First-principles data

HSE06 run on scandium chromium oxide ScCrO₄ in Cmcm, Mn-on-Cr substitution, 1 out of 6 (remark: doubtful: it includes the strain energy of another functional's geometry) finished: substitution energy = 1.65 eV
LDA run on Ti-In compound Ti₂In₅ in P4/mbm, Tl-on-In substitution (site 1 of 2), 1 out of 20 (remark: doubtful: it includes the strain energy of another functional's geometry) finished: substitution energy = 0.47 eV
HSE06 run on Cu₂CoGeS₄ in I4̄2m, B-on-Ge substitution, 1 out of 4 (remark: not the ground state; doubtful: it includes the strain energy of another functional's geometry) finished: substitution energy = 1.03 eV
PBEsol run on silver copper gallium sulfide AgCu₂GaS₄ in I4̄2m, Sn-on-Ga substitution, 1 out of 4 finished: substitution energy = 0.42 eV
HSE06 run on TaPd in P4/nmm, Be substituting for Pd, 1 in 16 finished: substitution energy = 1.33 eV
rev-vdW-DF2 run on α-As₂Te₃, Mo-on-Te substitution (site 1 of 3), 1 out of 18 (remark: doubtful) finished: substitution energy = 2.45 eV
r2SCAN run on CaRhN in P42/mmc, Al substituting for Rh, 1 in 8 finished: substitution energy = -0.58 eV
r2SCAN run on BaPdZn2 in R3m, Ga substituting for Zn (site 2 of 2), 1 in 16 finished: substitution energy = -0.28 eV
HSE06 run on Sc-Mn-Ni compound Sc₂MnNi₂ in C2/m, Fe-on-Ni substitution, 1 out of 12 (remark: doubtful: it includes the strain energy of another functional's geometry) finished: substitution energy = 1.90 eV
HSE06 run on barium tin sulfide Ba₂Sn₃S₈ in C2/m, Br-on-S substitution (site 2 of 3), 1 out of 16 (remark: doubtful: it includes the strain energy of another functional's geometry) finished: substitution energy = -0.04 eV
AM05 run on La-Cu-Ga compound LaCu₄Ga in F4̄3m, Au-on-Cu substitution, 1 out of 16 (remark: doubtful: it includes the strain energy of another functional's geometry) finished: substitution energy = -0.40 eV
r2SCAN+rVV10 run on rock salt SnSe in Fm3̄m, Zn-on-Sn substitution, 1 out of 16 (remark: doubtful: the cells may differ in a second way, such as a distortion that only some of them made, so their differences needn't come from the stated change) finished: substitution energy = -0.01 eV